Computed values

When trigonal OsAlSrO6 (space group P312) is calculated with DFT-r2SCAN, the electron mass (in the ab plane) is 7.1 m_e and the electron mass (along c) is 10 m_e. We ran DFT-r2SCAN on CoInSb (space group F-43m) and found that its plasma frequency is 3.59 eV, its rms Fermi velocity is 4.10 ×10⁵ m/s and its resistivity times mean free path is 16.4 ×10⁻¹⁶ Ω m². When tetragonal RhMoNbTa (space group P4mm) is calculated with DFT-r2SCAN, the field gradient Vzz (Rh) is -8.12 ×10²¹ V/m² and the field gradient's asymmetry (Rh) is 0.00. When BaScF5 (space group Immm) is calculated with DFT-r2SCAN, the distance to the next valence band is 0.00 eV.